DFT-r2SCAN gives Ga5Rh9Sr4 (R-3m) a real dielectric function ε_1(633 nm) of -6.8 and an optical dielectric constant (imaginary part, 633 nm) of 17. DFT-r2SCAN predicts that Ge2IrMg3Sc3 (P-62m) has a real dielectric function ε_1(633 nm) of 2.0 and an optical dielectric constant (imaginary part, 633 nm) of 12. DFT-r2SCAN gives Ba3BiZn3 (P63/m) a real dielectric function ε_1(633 nm) of 2.1 and an optical dielectric constant (imaginary part, 633 nm) of 13. r2SCAN+rVV10 gives CsIr2Sb2 (I4/mmm) a real dielectric function ε_1(633 nm) of 9.5 and an optical dielectric constant (imaginary part, 633 nm) of 13. DFT-r2SCAN gives Ca3IrGa3Ge2 (P-62m) a real dielectric function ε_1(633 nm) of 7.6 and an optical dielectric constant (imaginary part, 633 nm) of 20. DFT-r2SCAN gives Mg3Pd2Au (P4/mmm) a real dielectric function ε_1(633 nm) of -12 and an optical dielectric constant (imaginary part, 633 nm) of 7.6. DFT-r2SCAN gives Al5CuZr2 (Pbam) a real dielectric function ε_1(633 nm) of 7.7 and an optical dielectric constant (imaginary part, 633 nm) of 19. DFT-r2SCAN predicts that Au6Mg5Sn (Cmmm) has a real dielectric function ε_1(633 nm) of -27 and an optical dielectric constant (imaginary part, 633 nm) of 18. DFT-r2SCAN gives HfMg2Zr (P4mm) a real dielectric function ε_1(633 nm) of -5.7 and an optical dielectric constant (imaginary part, 633 nm) of 30. DFT-r2SCAN predicts that Al9CaMg2 (R-3m) has a real dielectric function ε_1(633 nm) of -26 and an optical dielectric constant (imaginary part, 633 nm) of 27. DFT-r2SCAN predicts that Ca3Cd2In (Cmmm) has a real dielectric function ε_1(633 nm) of -2.6 and an optical dielectric constant (imaginary part, 633 nm) of 12. DFT-r2SCAN predicts that Ca5Pt2Sn5 (C2/m) has a real dielectric function ε_1(633 nm) of 2.5 and an optical dielectric constant (imaginary part, 633 nm) of 10. DFT-r2SCAN gives Al3Pd2Pt (P4/mmm) a real dielectric function ε_1(633 nm) of -6.3 and an optical dielectric constant (imaginary part, 633 nm) of 2.2. DFT-r2SCAN gives Dy9Sb5O5 (P4/n) a real dielectric function ε_1(633 nm) of 11 and an optical dielectric constant (imaginary part, 633 nm) of 4.2. DFT-r2SCAN predicts that AgAl2Cu2Zn2 (C2/m) has a real dielectric function ε_1(633 nm) of -21 and an optical dielectric constant (imaginary part, 633 nm) of 20. DFT-r2SCAN predicts that MnPt2Ta (P4/mmm) has a real dielectric function ε_1(633 nm) of 7.1 and an optical dielectric constant (imaginary part, 633 nm) of 33.